First-principles data

| crystal | symmetry | theory | result |
|---|---|---|---|
| K2PuOs3O12 | C2, no. 5 | r2SCAN | calculated E_gap 0.00 eV |
| Zr3Sn | Pm-3m, no. 221 | r2SCAN | shear modulus 41.2 GPa; elastic modulus (E) 109 GPa; Poisson's ratio σ 0.33; calculated density 7.31 g/cm^3; hydrostatic bulk modulus 105 GPa; A^U 3.4 |
| ScCo4Sn4Ge2 | I-42m, no. 121 | r2SCAN | electronic density of states at the Fermi level N(EF) 0.44 per eV per atom |
| Mg3Co2Ga | Fd-3m, no. 227 | r2SCAN | m(Ga) -0.03 μB |
| PdSnSe4 | C2/m, no. 12 | r2SCAN+rVV10 | rate of change of the band gap with pressure -101 meV/GPa; calculated bandgap volume deformation potential αV 3.78 eV; calculated hydrostatic deformation potential of the lowest direct gap (dE/d ln V) 5.09 eV; hydrostatic bulk modulus 37.3 GPa |
| Zr7As2P2 | Imm2, no. 44 | r2SCAN | Zr 4d contribution to N(EF) in states per eV per Zr atom 0.65; As 4s contribution to N(EF) in states per eV per As atom 0.007; As 4p contribution to N(EF) in states per eV per As atom 0.075; P 3p contribution to N(EF) in states per eV per P atom 0.050 |
| SrIn3 | Pmmn, no. 59 | r2SCAN | avg. Bader charge (Sr) 1.34 e; avg. Bader charge (In) -0.45 e |
| Li2ScNpSe4 | P2/m, no. 10 | r2SCAN | saturation magnetic polarisation Js 0.26 T |